DFT results

## PaOBr3 (protactinium oxytribromide) (C2/m), zirconium on the protactinium site (ZrPa)
the study of a defect (r²SCAN+rVV10, against HSE06's band edges, with one trapped carrier's self-interaction removed) results
formation energy of the defect with the Fermi level at mid-gap, under growth conditions that favour it: 1.17 eV

## MgBeAl4Si2N8 (Pm), interstitial sodium (Na(i))
the study of a defect (r²SCAN, against HSE06's band edges) results
formation energy of the defect with the Fermi level at mid-gap, under growth conditions that favour it: 4.35 eV
Na_i formation energy (EF at midgap, elemental Na reference): 4.35 eV

## RbCuTe (P6_3/mmc), interstitial hydrogen (H(i))
the study of a defect (r²SCAN, against HSE06's band edges, with one trapped carrier's self-interaction removed) results
formation energy of the defect with the Fermi level at mid-gap, under growth conditions that favour it: 1.32 eV

## PbPtTeO6 (P-31c), nitrogen on the oxygen site (NO)
the study of a defect (r²SCAN, against HSE06's band edges) results
formation energy of the defect with the Fermi level at mid-gap, under growth conditions that favour it: 3.47 eV

## LiAgSiS3 (Cc), phosphorus on the sulfur site (PS)
the study of a defect (r²SCAN+rVV10, against HSE06's band edges, with one trapped carrier's self-interaction removed) results
formation energy of the defect with the Fermi level at mid-gap, under growth conditions that favour it: 0.86 eV
acceptor-related emission peak energy: 1.96 eV
classical barrier for nonradiative carrier capture: 2.86 eV

## Al2HfO5 (Pbam), interstitial copper (Cu(i))
the study of a defect (r²SCAN, against HSE06's band edges) results
formation energy of the defect with the Fermi level at mid-gap, under growth conditions that favour it: 2.77 eV
Cu_i formation energy (EF at midgap, elemental Cu reference): 2.77 eV

## Ti3O3N2 (Cmcm), aluminum on the titanium site (AlTi)
the study of a defect (r²SCAN, against HSE06's band edges) results
formation energy of the defect with the Fermi level at mid-gap, under growth conditions that favour it: 1.64 eV

## GaAl3N4 (P3m1), interstitial Cu
the study of a defect (r²SCAN, against HSE06's band edges) results
formation energy of the defect with the Fermi level at mid-gap, under growth conditions that favour it: 4.78 eV
Cu_i formation energy (EF at midgap, elemental Cu reference): 4.74 eV

## Y6Ge2SiS14 (P3), interstitial hydrogen (H(i))
the study of a defect (r²SCAN, against HSE06's band edges) results
formation energy of the defect with the Fermi level at mid-gap, under growth conditions that favour it: 1.38 eV

## Ca2Al6O11 (P4_2/mnm), interstitial fluorine (F(i))
the study of a defect (r²SCAN, against HSE06's band edges) results
formation energy of the defect with the Fermi level at mid-gap, under growth conditions that favour it: 3.67 eV
F_i formation energy (EF at midgap, elemental F reference): 0.13 eV

## Zn3BeS4 (I-42m), phosphorus on the sulfur site (PS)
the study of a defect (r²SCAN+rVV10, against HSE06's band edges, with one trapped carrier's self-interaction removed) results
formation energy of the defect with the Fermi level at mid-gap, under growth conditions that favour it: 0.52 eV

## SrCuBeGaSe4 (P3_1), arsenic on the selenium site (AsSe)
the study of a defect (r²SCAN, against HSE06's band edges) results
formation energy of the defect with the Fermi level at mid-gap, under growth conditions that favour it: 0.82 eV

## CdZn2S3 (Cmc2_1), lithium on the zinc site (LiZn)
the study of a defect (r²SCAN, against HSE06's band edges, with one trapped carrier's self-interaction removed) results
formation energy of the defect with the Fermi level at mid-gap, under growth conditions that favour it: 0.06 eV

## MgGa2SiN4 (Pmn21), B on Si's site
the study of a defect (r²SCAN, against HSE06's band edges, with one trapped carrier's self-interaction removed) results
formation energy of the defect with the Fermi level at mid-gap, under growth conditions that favour it: 1.87 eV

## In2SeS2 (I41/amd), Cl on S's site
the study of a defect (r²SCAN, against HSE06's band edges) results
formation energy of the defect with the Fermi level at mid-gap, under growth conditions that favour it: -0.11 eV

## BaCu2GeS4 (P3121), P on S's site
the study of a defect (r²SCAN, against HSE06's band edges) results
formation energy of the defect with the Fermi level at mid-gap, under growth conditions that favour it: 1.08 eV
acceptor-related emission peak energy: 1.11 eV